DFT results

| formula | symmetry | theory | Pugh's ratio B/G | longitudinal sound velocity vL [km/s] | speed of sound (transverse waves) [km/s] | average elastic wave velocity vm [km/s] | Debye temp. [K] | theoretical minimum κL [W/(m·K)] |
|---|---|---|---|---|---|---|---|---|
| KGe2V3O9 | P63/mmc | r²SCAN+U | 2.06 | 6.66 | 3.62 | 4.03 | 503 | 1.4 |